Computed values

hydroxylated monoclinic HfO2(-111), with 2.3 terminal OH and 2.3 bridging OH per nm², band of the bend of OH bonded to two Hf (mixed with the symmetric Hf-O stretch of OH bonded to two Hf; the 6th highest in wavenumber of 6 such; one mode per cell) at the reacting site after the step O-H* + TaCl5 → O-TaCl4* + HCl, 1.3 nm² cell
functional: PBEsol
remark: such values missed their lab check in r2SCAN+rVV10; the product may have lower forms; less sure, as it couples to atoms that were held
band position (harmonic approximation): 599 1/cm

zinc-blende ZnTe, complex formed by a Cl-for-Te substitution and a P-for-Te substitution, charge 0, Cs symmetry, local vibrational mode: the 2nd highest of 9
functional: HSE06 at r²SCAN's lattice
harmonic mode frequency ω (64-site supercell, Brillouin zone sampled at one point): 348 1/cm